At the r²SCAN level, an O atom (bonded to 1 In, 1 Ga and 1 Zn; 3.34 Å from the defect) at interstitial H (charge +1; as a hydroxyl; nearest metals In at 2.4 Å, In at 2.6 Å, Zn at 2.8 Å, Zn at 2.8 Å and Ga at 2.8 Å) in a-InGaZnO4 cooled at a rate of 270 × 10¹² K/s (remark: not checked against measurements; a learned potential made the glass; without the cell's charged background, about 0.2 eV higher per unit of positive charge; with the core hole its sign may differ) shows an initial-state O 1s binding energy relative to the average for oxygen in the defect-free film of -0.21 eV and an initial-state contribution to the O 1s binding energy shift, referenced to the same atom with no defect present of 0.27 eV.